DFT results

## triclinic MgCr3S3O24Se3 (P1, no. 1)
r2SCAN+U shifted to the HSE06 gap results
long-wavelength refractive index: 2.00
high-frequency dielectric constant: 4.01
index of refraction at 589 nm: 1.59
optical birefringence (λ → ∞): 0.214
Δn at 589 nm: 0.620
energy at which direct absorption first reaches 1 per micrometre: 1.50 eV

## orthorhombic Hf2CoLaN4 (Cmcm, no. 63)
DFT (r2SCAN) results
Co NQCC (absolute value): 23.2 MHz
Co NQR frequency ν_NQR (highest line): 4.50 MHz
Hf-site Vzz: 7.39 ×10²¹ V/m²
asymmetry parameter η of the Hf EFG tensor: 0.62
Hf NQCC (absolute value): 602 MHz
Hf NQR frequency ν_NQR (highest line): 124 MHz

## rhombohedral SnMg (R-3m, no. 166)
DFT (r2SCAN) results
plasma frequency ωp: 7.77 eV
r.m.s. Fermi speed: 14.5 ×10⁵ m/s
ρ·λ: 12.3 ×10⁻¹⁶ Ω m²
lowest free-carrier plasma energy: 2.75 eV
maximum plasma frequency: 9.31 eV
product of resistivity and electron mean free path along the most favourable axis: 8.77 ×10⁻¹⁶ Ω m²

## orthorhombic VAgRb2Te4 (Fddd, no. 70)
r2SCAN+rVV10 results
average partial charge on rubidium by Bader partitioning: 0.80 e
average partial charge on silver by Bader partitioning: 0.06 e
average partial charge on vanadium by Bader partitioning: 1.16 e
average partial charge on tellurium by Bader partitioning: -0.71 e

## orthorhombic AuTi4C2 (Cmcm, no. 63)
DFT (r2SCAN) results
C-site Vzz: -0.22 ×10²¹ V/m²
asymmetry parameter η of the C EFG tensor: 0.29

## Ti4HgGaN2 (P-6m2)
DFT (r2SCAN) results
R at λ = 450 nm: 49 %
R at λ = 550 nm: 53 %
R at λ = 633 nm: 54 %
R at λ = 650 nm: 55 %

## monoclinic CoCr3Hf2 (C2/m, no. 12)
DFT (r2SCAN) results
Hf 5d orbital occupancy per atom: 3.1
occupied Hf 5d band center relative to the Fermi level: -2.03 eV
Cr 3d orbital occupancy per atom: 5.1
occupied Cr 3d band center relative to the Fermi level: -1.98 eV
Co 3d orbital occupancy per atom: 7.8
occupied Co 3d band center relative to the Fermi level: -2.17 eV

## tetragonal VFeSr2O6 (P4/mmm, no. 123)
r2SCAN+U results
cell volume per atom: 11.7 A^3/atom

## tetragonal CuRb2Br7 (I4/mmm, no. 139)
r2SCAN+rVV10 results
valence-band separation Ev1 − Ev2: 0.00 eV

## triclinic Cr3Sr5F19 (P1, no. 1)
r2SCAN+U results
calculated energy band gap: 3.44 eV

## rhombohedral Co12GdB6 (R-3m, no. 166)
DFT (r2SCAN) results
average partial charge on gadolinium by Bader partitioning: 1.72 e
average partial charge on cobalt by Bader partitioning: 0.05 e
average partial charge on boron by Bader partitioning: -0.38 e

## cubic InZnF3 (Pm-3m, no. 221)
DFT (r2SCAN) results
average atomic basin volume of zinc from Bader analysis: 8.6 Å³
average atomic basin volume of indium from Bader analysis: 22.8 Å³
average atomic basin volume of fluorine from Bader analysis: 12.8 Å³

## tetragonal Pt2PdCa5 (I4/mcm, no. 140)
DFT (r2SCAN) results
Pd-site Vzz: -1.89 ×10²¹ V/m²
asymmetry parameter η of the Pd EFG tensor: 0.00
Pd NQCC (absolute value): 30.2 MHz
Pd NQR frequency ν_NQR (highest line): 9.07 MHz

## monoclinic ordered CsLiPS3 (C2/m, no. 12)
r2SCAN+rVV10 results
mh* (∥ b): 0.80 m0
effective mass of holes at 2° to the c-axis: 2.4 m0
hole effective mass at 2 degrees from the direction perpendicular to the bc plane: 13 m0

## CsAgSnBr6 (P312)
r2SCAN+rVV10 results
valence-band separation Ev1 − Ev2: 0.00 eV

## tetragonal AuRh2Nb (P4/mmm, no. 123)
DFT (r2SCAN) results
R at λ = 450 nm: 65 %
R at λ = 550 nm: 65 %
R at λ = 633 nm: 64 %
R at λ = 650 nm: 64 %